Q: What does PBEsol against the same mixture relaxed again give for Sn5Se4 (P21/c) (compare: mixture)?
A: The energy above the competing phase assemblage at the GGA-PBEsol level is 95 meV per atom.

Q: What does PBEsol against the same mixture relaxed again give for intermetallic YCoAl2 (#63) (compare: mixture)?
A: The energy above the competing phase assemblage at the GGA-PBEsol level is -16 meV per atom.

Q: What does PBEsol against the same mixture relaxed again give for Ti7AgAl24 (P4/mmm) (compare: mixture)?
A: The energy above the competing phase assemblage at the GGA-PBEsol level is 21 meV per atom.

Q: What does PBEsol against the same mixture relaxed again give for intermetallic Zr6CoGa2 (#189) (compare: mixture)?
A: The energy above the competing phase assemblage at the GGA-PBEsol level is -38 meV per atom.

Q: What does PBEsol against the same mixture relaxed again give for Gd3AlO6 (gadolinium aluminum oxide) (#36) (compare: mixture)?
A: The energy above the competing phase assemblage at the GGA-PBEsol level is 24 meV per atom.

Q: What does PBEsol against the same mixture relaxed again give for Pd7InSi2 (I4/mmm) (compare: mixture)?
A: The energy above the competing phase assemblage at the GGA-PBEsol level is 10 meV per atom.

Task: estimate the PBEsol against the same mixture relaxed again result for Ba(BF4)F (Pmn21) (compare: mixture).
Answer: energy above the competing phase assemblage at the GGA-PBEsol level 0.0 meV per atom